First-principles data

According to r²SCAN with a full core hole, an O atom (neighbours Ga at 1.88 Å (which has 4 O), Ga at 1.89 Å (5 O), Ga at 1.93 Å (5 O)) in amorphous InGaZnO<sub>4</sub> with a low mass density of 5.53 g cm⁻³ (quenched sample no. 7, free of defects, convolved with a 1 eV broadening function, energies calibrated on the observed peak of ZnO) (remark: such values missed their lab check; a learned potential made the glass) has an oxygen K-edge photoabsorption onset (defined by σ reaching 0.25 Mb) of 532.86 eV, an absorption-weighted mean photon energy ⟨E⟩ at the O K edge from 528 to 548 eV of 538.85 eV, an energy position of peak 1 of 2 in the O K-edge X-ray absorption near-edge structure of 534.8 eV and an O K-edge XAS peak position (peak 2 of 2) of 539.1 eV.